DFT results

Crystal  Symmetry  Functional  Energy of mixing ΔE_mix (reference states: RbPt₂Se₃ and RbPt₂S₃, both in space group R-3m) [meV/atom]
triclinic Pt₄Rb₂Se₃S₃  P1  PBEsol  2.811